FeIF3 [P21/c] by r²SCAN+U -> average spin moment per Fe atom including induced moments 5 μ_B
Pd7AlP2Te2 [I4/mmm] by r²SCAN -> ΔHf -0.5 eV per atom
SrFeIrO6 [P312] by r²SCAN+U -> valence-band separation Ev1 − Ev2 within the VBM spin channel 0.01 eV
HfNi5B2 [Immm] by r²SCAN -> volume-normalized absorption cross section of a small nanosphere in water (400–700 nm) 15 μm²/μm³, volume-normalized absorption cross section of a small nanosphere in water (700–1350 nm) 3.7 μm²/μm³
KNaReH9 [Pnma] by r²SCAN -> minimum rhenium–hydrogen bond distance d_min 1.66 angstrom, minimum sodium–hydrogen bond distance d_min 2.39 angstrom, minimum potassium–hydrogen bond distance d_min 2.75 angstrom
CeBi2O4Br [P4/mmm] by r²SCAN+U -> volume per atom 18 A^3/atom
HfPt9Sn2 [P4/mmm] by r²SCAN -> density of states at the Fermi level 0.27 per eV per atom
GdPoI [Pmmn] by r²SCAN+rVV10 -> hole DOS mass mdh 1.3 m_0, hole effective density of states (Nv) at 300 K 3.8e+19 per cm³, valence-band separation Ev1 − Ev2 within the VBM spin channel 0.21 eV